First-principles data

crystal  system  functional  remark  result
the reaction Si3H8* + I* → SiH3SiH2SiH2* + HI* on Si-terminated Mo3Si(110) precovered with 5.9 I per nm²  1.35 nm² cell  harmonic transition-state theory on optB88-vdW//rev-vdW-DF2  the same calculation in rev-vdW-DF2 missed its lab check on clean surfaces' barriers; the layer rearranges into a higher form than its reference, and a lower one may exist  log10 of the backward rate constant in s⁻¹ (300 °C, per site at unit coverages) -1.6
the reaction AlH3F* + RuF4* → RuHF4* + AlH2F* on Al/Ru-terminated RuAl(110)  -  harmonic transition-state theory on r2SCAN+rVV10//rev-vdW-DF2  the same calculation in rev-vdW-DF2 missed its lab check on barriers; the path may rise further; only an estimate, as no saddle converged; the slab's lower magnetic state isn't used; further bonds break past the saddle  log10 of the backward rate constant in s⁻¹ (300 °C, per site at unit coverages) 9.0
Si₃H₈* dissociation into SiH₃SiH₂SiH₂* and H* on the Si-terminated (112) surface of tetragonal MoSi₂ with 6.5 preadsorbed Br atoms per nm²  1.24 nm² cell  harmonic transition-state theory on RPBE//rev-vdW-DF2  the surface itself rearranges; the layer rearranges into a higher form than its reference, and a lower one may exist; the layer has a lower arrangement that the search missed  log10 of the backward rate constant in s⁻¹ (300 °C, per site at unit coverages) 3.2
surface reaction SiHCl₃* → SiHCl₂* + Cl* on CoSi (100), Co/Si-terminated, carrying 8.5 Cl per nm² beforehand  1.17 nm² cell  harmonic transition-state theory on rev-vdW-DF2  this method missed its lab check on clean surfaces' barriers; the surface itself rearranges; the layer rearranges into a higher form than its reference, and a lower one may exist; the saddle has no imaginary mode on a rigid slab  log10 of the backward rate constant in s⁻¹ (300 °C, per site at unit coverages) 7.9
the reaction Ir(EtCp)(chd)* + O* → Ir(chd)* + cyclo[C(CH2CH3)(O)CHCHCHCH]* on Ir(100)  chd: 1,3-cyclohexadiene  harmonic transition-state theory on optB88-vdW//rev-vdW-DF2  the same calculation in rev-vdW-DF2 missed its lab check on barriers; DFT didn't follow the whole path  log10 of the backward rate constant in s⁻¹ (300 °C, per site at unit coverages) -19.0
the reaction SiClN(C(CH3)(NCH3))(CH3)* → Me-amd* + SiCl* on Sc/Si-terminated ScSi(010) (axes c < a < b)  Me-amd: N,N'-dimethylacetamidinate  harmonic transition-state theory on r2SCAN+rVV10//rev-vdW-DF2  the same calculation in rev-vdW-DF2 missed its lab check on barriers; a bond is so stretched that an adsorbate may be little more than its pieces; the barrier may be far too high, as the path may not begin at the reactant's lowest pose  log10 of the backward rate constant in s⁻¹ (300 °C, per site at unit coverages) -3.4
reaction Ru(PhEt)(chd)* + O* → Ru(cyclo[C(CH2CH2)CHCHCHCHCH])(chd)* + OH* on Ru(10-15)  PhEt: ethylbenzene, chd: 1,3-cyclohexadiene  harmonic transition-state theory on RPBE//rev-vdW-DF2  a bond is so stretched that an adsorbate may be little more than its pieces  log10 of the backward rate constant in s⁻¹ (300 °C, per site at unit coverages) -2.1
the reaction H2O2* → OOH* + H* on Mo(110) precovered with 4.5 N(CH3)2 per nm²  1.12 nm² cell  harmonic transition-state theory on RPBE//rev-vdW-DF2  the path may rise further; only an estimate, as no saddle converged; further bonds break past the saddle  log10 of the backward rate constant in s⁻¹ (300 °C, per site at unit coverages) 12.8; log10 of the reaction probability per collision from the gas (300 °C, if the layer doesn't block it) -7.5
the reaction Ni(CH2CHCH2)(Cp)* → Ni(cyclo[CCHCHCHCH])(CH2CHCH2)* + H* on Al-terminated Ni2Al3(10-11)  -  harmonic transition-state theory on r2SCAN+rVV10//rev-vdW-DF2  the same calculation in rev-vdW-DF2 missed its lab check on barriers; an adsorbate's ring lies on the surface, and has nearly left its metal; the path may rise further; only an estimate, as no saddle converged  log10 of the backward rate constant in s⁻¹ (300 °C, per site at unit coverages) -12.2
reaction Mo((CH3)3CNH)((CH3)3CN)N* → Mo((CH3)3CN)N* + (CH3)3CNH* on Mo/N-terminated β-Mo2N(001)  -  harmonic transition-state theory on rev-vdW-DF2  this method missed its lab check on barriers; the program warned about an electronic state  log10 of the backward rate constant in s⁻¹ (300 °C, per site at unit coverages) 9.0
reaction HfCpCl* → Hf(Cp)* + Cl* on Si-terminated HfSi(210) (axes b < c < a)  -  harmonic transition-state theory on optB88-vdW//rev-vdW-DF2  the same calculation in rev-vdW-DF2 missed its lab check on barriers; a lower minimum than the products' lies just after the saddle  log10 of the backward rate constant in s⁻¹ (300 °C, per site at unit coverages) 9.9
surface reaction H₂O* + I* → HI* + OH* on the Al-terminated NiAl(100) surface  -  harmonic transition-state theory on RPBE//rev-vdW-DF2  no saddle was found on the path  log10 of the backward rate constant in s⁻¹ (300 °C, per site at unit coverages) 12.9
the reaction O2* → 2 O* on Rh(211) precovered with 2.8 CH2CHCH2 per nm²  1.07 nm² cell  harmonic transition-state theory on r2SCAN+rVV10//rev-vdW-DF2  the same calculation in rev-vdW-DF2 missed its lab check on clean surfaces' barriers; the layer rearranges into a higher form than its reference, and a lower one may exist; the slab's lower magnetic state isn't used  log10 of the backward rate constant in s⁻¹ (300 °C, per site at unit coverages) -9.3
dissociation of adsorbed Si₃H₈ into adsorbed SiH₃SiH₂ and SiH₃ on Si-terminated CoSi₂(111) with 5.4 preadsorbed Co atoms per nm²  1.12 nm² cell  harmonic transition-state theory on optB88-vdW//rev-vdW-DF2  the same calculation in rev-vdW-DF2 missed its lab check on clean surfaces' barriers; the program warned about an electronic state; the path may rise further; only an estimate, as no saddle converged  log10 of the backward rate constant in s⁻¹ (300 °C, per site at unit coverages) -7.1; log10 of the reaction probability per collision from the gas (300 °C) 0.0
reaction Si2H6* → 2 SiH3* on Ru/Si-terminated CsCl-type RuSi(110) precovered with 3.1 PF3 per nm²  0.97 nm² cell  harmonic transition-state theory on r2SCAN+rVV10//rev-vdW-DF2  the same calculation in rev-vdW-DF2 missed its lab check on clean surfaces' barriers; the barrier may be too low, as DFT didn't follow the whole path  log10 of the backward rate constant in s⁻¹ (300 °C, per site at unit coverages) 1.4; log10 of the reaction probability per collision from the gas (300 °C, if the layer doesn't block it) 0.0
reaction Rh(Cp)* → Rh(cyclo[CCHCHCHCH])* + H* on Al/Rh-terminated RhAl(110) precovered with 2.0 Al(CH3) per nm²  1.01 nm² cell  harmonic transition-state theory on RPBE//rev-vdW-DF2  an adsorbed state may be short-lived  log10 of the backward rate constant in s⁻¹ (300 °C, per site at unit coverages) 7.9
reaction Si3H8* + F* → SiH3SiH2SiH2* + HF* on Si-terminated IrSi(011) (axes b < a < c) precovered with 5.1 F per nm²  1.57 nm² cell  harmonic transition-state theory on RPBE//rev-vdW-DF2  the barrier may be too high, as the path starts above the reactants' lowest state; the layer rearranges into a higher form than its reference, and a lower one may exist; only an estimate, as no saddle converged; further bonds break past the saddle  log10 of the backward rate constant in s⁻¹ (300 °C, per site at unit coverages) -10.0
reaction Si3H8* → SiH3SiH2* + SiH3* on Ni/Si-terminated NiSi(111) precovered with 1.9 dmap per nm²  1.54 nm² cell, dmap: 1-dimethylamino-2-propoxide  harmonic transition-state theory on r2SCAN+rVV10//rev-vdW-DF2  the same calculation in rev-vdW-DF2 missed its lab check on clean surfaces' barriers; the layer has a lower arrangement that the search missed; getting through the layer probably has a higher barrier; only an estimate, as no saddle converged  log10 of the backward rate constant in s⁻¹ (300 °C, per site at unit coverages) -4.4; log10 of the reaction probability per collision from the gas (300 °C, if the layer doesn't block it) -4.9
O loss from CO₂* to give CO* and O* on the Si-terminated (112) facet of tetragonal-phase WSi₂ already covered by 12.9 O adatoms per nm²  1.24 nm² cell  harmonic transition-state theory on RPBE//rev-vdW-DF2  the surface itself rearranges; the layer rearranges into a higher form than its reference, and a lower one may exist; may include a further rebuilding of the surface  log10 of the backward rate constant in s⁻¹ (300 °C, per site at unit coverages) -2.5; log10 of the reaction probability per collision from the gas (300 °C, if the layer doesn't block it) -15.7
the reaction Si2H6* → 2 SiH3* on Ni-terminated δ-Ni2Si(100) (axes b < a < c) precovered with 2.9 PF3 per nm²  1.05 nm² cell  harmonic transition-state theory on RPBE//rev-vdW-DF2  the layer rearranges into a higher form than its reference, and a lower one may exist; the barrier may be too high, as the path starts above the reactants' lowest state; the saddle has no imaginary mode on a rigid slab; the barrier may be too low, as DFT didn't follow the whole path; an earlier saddle may be higher  log10 of the backward rate constant in s⁻¹ (300 °C, per site at unit coverages) 0.5
reaction Ti(CH3)2Cp2* → Ti(CH2)(CH3)Cp2* + H* on Si/Ti-terminated Ti5Si3(0001)  -  harmonic transition-state theory on r2SCAN+rVV10//rev-vdW-DF2  the same calculation in rev-vdW-DF2 missed its lab check on barriers; a bond is so stretched that an adsorbate may be little more than its pieces; run without spin, with rev-vdW-DF2's change with spin added; the program warned about an electronic state; an adsorbate's ring lies on the surface, and has nearly left its metal; only an estimate, as no saddle converged  log10 of the backward rate constant in s⁻¹ (300 °C, per site at unit coverages) -9.1
the reaction AlH(CH3)2* → Al(CH3)2* + H* on Al/Sc-terminated Al3Sc(111) precovered with 5.2 I per nm²  1.16 nm² cell  harmonic transition-state theory on optB88-vdW//rev-vdW-DF2  the same calculation in rev-vdW-DF2 missed its lab check on clean surfaces' barriers; the layer rearranges into a higher form than its reference, and a lower one may exist  log10 of the backward rate constant in s⁻¹ (300 °C, per site at unit coverages) 10.6
dissociation of adsorbed SiHCl₃ into adsorbed SiHCl₂ and Cl on the Ni-covered, Si-terminated NiSi₂(111) surface (15.6 Ni nm⁻²)  1.15 nm² cell  harmonic transition-state theory on r2SCAN+rVV10//rev-vdW-DF2  the same calculation in rev-vdW-DF2 missed its lab check on clean surfaces' barriers; may be too fast, as any rise to the separated fragments isn't counted; a reactant or product has no intact minimum  log10 of the backward rate constant in s⁻¹ (300 °C, per site at unit coverages) 5.1
cleavage of cyclo[CH(SiI₃)CHCHCHCH]* into C5H5* and SiI₃* on the Si-terminated (021) facet of C49-phase TiSi₂ (cell edges a < c < b)  -  harmonic transition-state theory on optB88-vdW//rev-vdW-DF2  the same calculation in rev-vdW-DF2 missed its lab check on barriers; the surface itself rearranges; an adsorbate has partly split  log10 of the backward rate constant in s⁻¹ (300 °C, per site at unit coverages) -0.6